DFT results

crystal & system & functional & remark & result \\
\hline
RuO4 on α-cristobalite SiO2 (101) with 4.9 CH3 groups bonded to Si per square nanometre & coverage 0.61 per nm², intact & RPA+rSE@PBEsol//r2SCAN+rVV10 & not checked against measurements; at best metastable, as a reacted form is lower in r2SCAN+rVV10 & adsorption energy (negative if bound) -0.33 eV \\
CO2 on the 2×1 reconstructed Si(100) surface terminated by one Cl per dimer atom & coverage 0.85 per nm², intact & ωB97M-V//r2SCAN+rVV10 & not checked against measurements & adsorption energy (negative if bound) -0.15 eV \\
H2/α-Al2O3(0001) adsorption system, bare surface & coverage 0.73 per nm², intact & r2SCAN+rVV10 & - & adsorption energy (negative if bound) -0.23 eV \\
Mo(C6H6)2 on clean Ru(0001) & coverage 0.99 per nm², intact & r2SCAN+rVV10 & this method missed its lab check; partly dissociated, with a bond stretched by over 18%; at best metastable, as a reacted form is lower in r2SCAN+rVV10 & adsorption energy (negative if bound) -3.22 eV \\
C2H4_ads on molybdenum (111) & - & r2SCAN+rVV10//rev-vdW-DF2 & the same calculation in rev-vdW-DF2 missed its lab check & adsorption energy (negative if bound) -1.79 eV; formation energy (against CH4(g) and H2(g)) 0.82 eV \\
Ir(C2H4)2(acac) adsorbed on the Ir(211) surface & acac: acetylacetonate & rev-vdW-DF2 & this method missed its lab check & adsorption energy (negative if bound) -3.20 eV; formation energy (against Ir(s), CH4(g), H2O(g) and H2(g)) 7.32 eV \\
H2 adsorbate on monoclinic HfO2(001) bearing 7.6 bridging F per nm² from fluorination & coverage 0.95 per nm², intact & HSE06-D3//r2SCAN+rVV10 & not checked against measurements; one of several forms of this termination; the surface is metastable, as it has a lower form & adsorption energy (negative if bound) -0.21 eV \\